Computed values

Compound	System	Functional	Remark	Shortest edge of the pseudocubic cell [Å]	Middle edge of the pseudocubic cell [Å]	Longest edge of the pseudocubic cell [Å]
tetragonal (P42/nmc) ZrO2 with Y on 12.5% of the cation sites and compensating vacancies on 3.12% of the O sites, with the dopants filling adjacent cation planes in turn, normal to the polar phase's a axis	no external stress, supercell composition Zr₂₈Y₄O₆₂	DFT-LDA	-	5.077	5.078	5.088
ZrO₂ in the monoclinic P21/c phase with cation-site fractions of 6.25% Al and 6.25% Gd and a compensating O-site vacancy fraction of 3.12%	zero pressure, one Zr₂₈Al₂Gd₂O₆₂ SQS	r2SCAN+rVV10	not checked against measurements	5.133	5.212	5.302
P21/c Hf₀.₂₅Zr₀.₇₅O₂ with 6.25% of the cations replaced by Ge	zero pressure, one Zr₂₃Hf₇Ge₂O₆₄ SQS	DFT (r2SCAN)	not checked against measurements	5.130	5.152	5.358
Y-substituted Pbca ZrO₂ (antipolar orthorhombic), Y/(all cations) = 18.8%, compensating O vacancy site fraction = 4.69%	zero pressure, one Zr₂₆Y₆O₆₁ SQS	r2SCAN+rVV10	the antipolar phase is strongly distorted; a more distorted form of the stress-free antipolar phase is lower	5.101	5.159	5.254